Calculated properties

1. monoclinic β polymorph of Ga2O3 (C2/m) with Ga-site P doping (site fraction 8.33%, dopant density 3.2×10²¹/cm³), charge-neutral periodic doping, site bonded to 4 oxygen atoms, cell fixed to the undoped r2SCAN lattice, dopant site symmetry m, no spin-orbit interaction: TASK on r²SCAN geometries (remark: not checked against measurements; another form is close in energy, and other methods may prefer it) dopant-induced VB edge shift (host-core reference) -0.067 eV, Bloch spectral weight of the VB edge 76 %, phosphorus character of the valence band edge 0.2 %, CBM energy of the doped crystal relative to the pristine CBM, after alignment at the host cores 0.445 eV, band-unfolding weight of the CBM state 77 %, proportion of the CBM wavefunction residing on P 5.9 %
2. anatase TiO2:Si (I41/amd) with Si_Ti on 1.56% of Ti sites, 4.6×10²⁰ cm⁻³, periodically repeated neutral dopants, lattice constants fixed at the undoped r2SCAN values, no SOC: TASK on r²SCAN geometries (remark: not checked against measurements) dopant-induced VB edge shift (host-core reference) 0.014 eV, Bloch spectral weight of the VB edge 98 %, silicon character of the valence band edge 0.0 %, CBM energy of the doped crystal relative to the pristine CBM, after alignment at the host cores 0.023 eV, band-unfolding weight of the CBM state 98 %, proportion of the CBM wavefunction residing on Si 0.0 %